Computed values

According to ωB97X-D3(BJ), the gas-phase protolysis IrF6 + H2O2 → Ir(OOH)F5 + HF (remark: spin-contaminated) has a newly formed Ir–O bond distance in product 1 of 2.04 Å, a BO_Mayer(Ir–O) of the new bond in product 1 of 0.64 and an Ir Hirshfeld charge (first product) of 0.70 e.